DFT results

Ca₃Y₂Te₂SeS₂ [R3m], wavelength: 633, thickness: 10 by DFT-r2SCAN -> reflectance at 633 nm 17 %, plasmonic quality −ε1/ε2 at 633 nm 0.00, lightness L* 48, redness a* 7, yellowness b* -3, chroma C* 7